Calculated properties

| Formula | Symmetry | Functional | Result |
|---|---|---|---|
| Gd2Ru3Ge5 | #72 | r2SCAN meta-GGA | gadolinium 5d occupation number per atom 2.2; normalized first moment of the occupied Gd 5d projected density of states about EF -2.92 eV; gadolinium 4f occupation number per atom 7.1; normalized first moment of the occupied Gd 4f projected density of states about EF -5.34 eV; ruthenium 4d occupation number per atom 7.5; normalized first moment of the occupied Ru 4d projected density of states about EF -2.53 eV |
| MgCuGa | P-62m | r2SCAN meta-GGA | incompressibility 82 GPa |
| Cs4MnAs2S8 | #2 | r2SCAN+rVV10 | effective mass of electrons 3.60 mₑ |
| YAg4Al2 | #139 | r2SCAN meta-GGA | average Bader charge of Y 1.73 e; average Bader charge of Ag -0.83 e; average Bader charge of Al 0.79 e |
| Na2CdO2 | P21/c | r2SCAN meta-GGA | energy offset between the first and second valence bands 0.00 eV |
| CoNiPt2 | #123 | r2SCAN meta-GGA | μ_Co 2.22 μ_B; μ_Ni 1.00 μ_B; μ_Pt 0.40 μ_B |
| Ag2CdGeCl6 | R3 | r2SCAN+rVV10 | mh* (ab plane) 2.1 mₑ; hole eff. mass (c direction) 1.7 mₑ |
| BaLa2NiO5 | #71 | r2SCAN meta-GGA | mean Ni spin magnetic moment including the spin polarization it induces 1.91 μ_B |